Calculated properties

Formula; Symmetry; System; experimental value; Theory; Remark; Result
InCuAg2 (1 0 0) surface; I-4m2, tetragonal; 6.1 Å slab; -; PBE+D3(BJ); doubtful; density of states within about 0.2 eV of the Fermi level 0.318 states/eV per atom
BaTiO3; Pm; under -1% of biaxial strain in the (001) plane; unstrained BaTiO3 (perovskite, P4mm): band gap 3.3 eV (approximate); WC; -; "theoretical widest gap near the Fermi level 1.790 eV; theoretical gap between filled and empty levels 1.790 eV"